DFT results

When a loss peak (mostly the O-H stretch of hydrogen-bonded OH bonded to Si) in the infrared difference spectrum (after less before, reacting groups only, field normal to the surface, 20 cm-1 line width) of the step O-H* + O-Si(nPr)Cl2* → (O)2Si(nPr)Cl* + HCl (earlier: Si(nPr)Cl3 binds at O-H and loses Cl as HCl) on amorphous SiO2 with 4.1 OH per nm² (1.5 nm² cell) is calculated with r²SCAN+rVV10 (remark: not checked against measurements; one small patch, and a learned potential made the glass; the product may have lower forms), the integrated IR intensity of a single line as high as the loss peak, per cell is 120 km/mol.